Computed values

vdW-DF2 gives BaSn2O3 (space group C2/c) (remark: without LO-TO splitting) a highest Γ-point phonon frequency of 506 cm-1.

DFT (PBEsol) gives LuPtP (space group P-6m2) (cell parameters taken from YPtP) (remark: without LO-TO splitting) a highest Γ-point phonon frequency of 319 cm-1.

DFT (PBEsol) gives CsNaZn$_{2}$Sb$_{2}$ (space group P-3m1) (remark: without LO-TO splitting) a highest Γ-point phonon frequency of 205 cm-1.

MACE-MPA-0+D3(BJ) (machine-learned potential) predicts that Sb$_{4}$Se$_{4}$BrCl$_{3}$ (space group P3m1) (remark: without LO-TO splitting) has a highest Γ-point phonon frequency of 216 cm-1.

DFT (PBEsol) predicts that LiNi$_{2}$Sb (space group Fm-3m) (remark: without LO-TO splitting) has a highest Γ-point phonon frequency of 403 cm-1.

PET-MAD-S 1.6 (machine-learned potential) gives MgCdZn$_{2}$S$_{4}$ (space group R3m) (remark: without LO-TO splitting) a highest Γ-point phonon frequency of 389 cm-1.

DFT (PBEsol) predicts that Hg4ZnS4Te (space group Imm2) (remark: without LO-TO splitting) has a highest Γ-point phonon frequency of 273 cm-1.

DFT (PBEsol) predicts that VTa2NbC4 (space group P4/mmm) (remark: without LO-TO splitting) has a highest Γ-point phonon frequency of 759 cm-1.

DFT (PBEsol) gives Ca$_{2}$SF$_{2}$ (space group P-3m1) (under +3% shear between [0001] and [1-100]) (remark: without LO-TO splitting) a highest Γ-point phonon frequency of 327 cm-1.

HSE06 hybrid DFT gives RhTeS$_{2}$ (space group C2/m) (remark: without LO-TO splitting) a highest Γ-point phonon frequency of 373 cm-1.

HSE06 hybrid DFT predicts that CsRbSn$_{2}$O$_{3}$ (space group R-3m) (under biaxial strain of -2.4% in the (10-10) plane, other dimensions fixed) (remark: without LO-TO splitting) has a highest Γ-point phonon frequency of 716 cm-1.

MACE-MPA-0 (machine-learned potential) predicts that ordered ZrS0.5Se0.5Te (space group Imm2, orthorhombic) (remark: without LO-TO splitting) has a highest Γ-point phonon frequency of 240 cm-1.

HSE06 hybrid DFT predicts that Ga$_{4}$Si (space group I4/m) (remark: without LO-TO splitting) has a highest Γ-point phonon frequency of 170 cm-1.

HISS predicts that TaNi$_{6}$Sn (space group P4/mmm) (remark: without LO-TO splitting) has a highest Γ-point phonon frequency of 270 cm-1.

WC gives ordered Ga$_{0.5}$Al$_{0.5}$N (space group P4/mmm) (at 3 GPa) (remark: without LO-TO splitting) a highest Γ-point phonon frequency of 670 cm-1.

PET-OMAD-S (machine-learned potential) predicts that Y$_{6}$ZnGeN$_{8}$ (space group P-42m) (remark: without LO-TO splitting) has a highest Γ-point phonon frequency of 621 cm-1.

DFT (PBEsol) gives CdSnGeO5 (space group C2/c) (remark: without LO-TO splitting) a highest Γ-point phonon frequency of 804 cm-1.

DFT (PBEsol) gives Sr$_{2}$BeP$_{2}$ (space group Cmc2$_{1}$) (remark: without LO-TO splitting) a highest Γ-point phonon frequency of 565 cm-1.

r2SCAN meta-GGA gives LaRhP (space group I4$_{1}$md) (-2.4% uniaxial deformation along [110]) (remark: without LO-TO splitting) a highest Γ-point phonon frequency of 321 cm-1.

DFT (PBEsol) predicts that InSnBi (space group F-43m) (remark: without LO-TO splitting) has a highest Γ-point phonon frequency of 94 cm-1.

r²SCAN+D3(BJ) gives Al$_{2}$S$_{2}$ClBr (space group Cm) (remark: without LO-TO splitting) a highest Γ-point phonon frequency of 565 cm-1.

DFT (PBEsol) gives ZnIn$_{2}$GeO$_{6}$ (space group R3) (remark: without LO-TO splitting) a highest Γ-point phonon frequency of 636 cm-1.

rVV10 gives HfV$_{2}$S$_{4}$Se$_{2}$ (space group P-3m1) (remark: without LO-TO splitting) a highest Γ-point phonon frequency of 340 cm-1.

r2SCAN meta-GGA predicts that KAgSnCl$_{6}$ (space group P312) (remark: without LO-TO splitting) has a highest Γ-point phonon frequency of 297 cm-1.

PET-MAD-S 1.6 (machine-learned potential) gives NbCuRhAl (space group P4mm) (remark: without LO-TO splitting) a highest Γ-point phonon frequency of 316 cm-1.

r2SCAN meta-GGA gives Ba$_{2}$Cu (space group I4/mmm) (remark: without LO-TO splitting) a highest Γ-point phonon frequency of 102 cm-1.

r²SCAN+D3(BJ) gives La$_{3}$H$_{3}$I$_{2}$ClBr$_{3}$ (space group Cm) (remark: without LO-TO splitting) a highest Γ-point phonon frequency of 1049 cm-1.

r2SCAN meta-GGA gives AgAlSiSe$_{4}$ (space group I-4) (remark: without LO-TO splitting) a highest Γ-point phonon frequency of 415 cm-1.

MACE-MPA-0 (machine-learned potential) predicts that Li2AgInCl6 (space group R3, rhombohedral) (remark: without LO-TO splitting) has a highest Γ-point phonon frequency of 273 cm-1.

DFT (PBEsol) predicts that Zn3TeS2 (space group I212121) (+1% biaxial strain in the (001) plane) (remark: without LO-TO splitting) has a highest Γ-point phonon frequency of 317 cm-1.

r2SCAN meta-GGA gives Pb7S2Se3Te2 (space group R3m) (remark: without LO-TO splitting) a highest Γ-point phonon frequency of 236 cm-1.

DFT (PBEsol) gives BaPbF$_{2}$Br$_{2}$ (space group P4mm) (remark: without LO-TO splitting) a highest Γ-point phonon frequency of 263 cm-1.